Calculated properties

Calculations on ScMn6Sn2Ge4 in P6/mmm with DFT (r2SCAN) yield a n(Sn 5p) per atom summed over filled states of 2.9, a centroid of the occupied Sn 5p PDOS (E_F = 0) of -3.33 eV, a n(Ge 4s) per atom summed over filled states of 1.5, a centroid of the occupied Ge 4s PDOS (E_F = 0) of -9.01 eV, a n(Ge 4p) per atom summed over filled states of 3.0 and a centroid of the occupied Ge 4p PDOS (E_F = 0) of -3.64 eV. Calculations on monoclinic CaPt2Sb2 in P21/m with DFT (r2SCAN) yield a first-neighbor distance r(Pt–Sb) of 2.62 Å and a first-neighbor distance r(Ca–Pt) of 3.09 Å. Calculations on cubic K6SrCl8 in Fm-3m with r2SCAN+rVV10 shifted to the HSE06 gap yield a long-wavelength refractive index of 1.53, a high-frequency dielectric constant ε_∞ of 2.35, a n(589 nm) of 1.55, an Abbe number of 50, a direct absorption edge (α = 1 μm⁻¹) of 6.70 eV and a computed onset–gap separation (E_onset − E_gap) of 0.01 eV. With DFT (r2SCAN), we obtain for KGd2CuS4 in Cmcm a CBM effective mass of 0.78 m₀. With DFT (r2SCAN), we obtain for monoclinic Li3SnSiO4(BO3) in P21/m a n(B 2p) per atom summed over filled states of 1.1, an occupied B 2p band centre relative to the VBM of -3.48 eV, a n(O 2p) per atom summed over filled states of 5.1 and an occupied O 2p band centre relative to the VBM of -2.39 eV. Calculations on rhombohedral Y3Ni8Ir in R-3m with DFT (r2SCAN) yield a density of states at the Fermi level with spin-orbit coupling of 0.75 per eV per atom and a binding energy per atom relative to free atoms (SOC included) of 5.02 eV per atom. Calculations on orthorhombic Ti12Al3Sb in Pmmm with DFT (r2SCAN) yield an E_f of -0.28 eV per atom. Calculations on the 121Sb Mössbauer spectrum of monoclinic Tl2MnSb2S6 in C2/m with r2SCAN+rVV10 yield an isomeric shift of Sb referred to InSb of -5.61 mm/s, an antimony nuclear quadrupole coupling e²Qq of -0.95 mm/s, a V_zz at the Sb nucleus of 2.16 ×10²¹ V/m² and an EFG asymmetry parameter η at the Sb site of 0.43.